Simulation summary

We ran r²SCAN+rVV10 on monoclinic AlLiAs<sub>2</sub>O<sub>7</sub> (C2, monoclinic) and found that its cell volume per atom is 10.7 Å³ per atom.

We ran Boltzmann equation in r²SCAN, with Se's mass set to 32.1 on rhombohedral ZnBe<sub>3</sub>Se<sub>4</sub> (zinc beryllium selenide) (R3m, rhombohedral) (temperature: 300, mass of: Se, mass: 32.1) and found that its Tr(κ<sub>ph</sub>)/3 at T = 300 K from the phonon Boltzmann equation at the r2SCAN level, with one atomic species assigned a different mass is 26.65 W/m·K, its largest principal value of the r2SCAN BTE lattice thermal conductivity tensor at 300 K with the mass of one element artificially altered is 32.18 W/m·K, its lattice thermal conductivity along the least conductive direction at 300 K (BTE, r2SCAN, one element's atomic mass modified) is 15.61 W/m·K, its ratio of maximum to minimum directional lattice thermal conductivity at 300 K from the Boltzmann transport equation with r2SCAN and an altered atomic mass for one element is 2.06, its κ<sub>lat</sub> (avg., isotopically pure, 300 K, r2SCAN-BTE, mass of one element modified) is 28.94 W/m·K and its average phonon linewidth-to-frequency ratio at 300 K from the r2SCAN Boltzmann transport equation with the mass of one element modified is 0.60 %.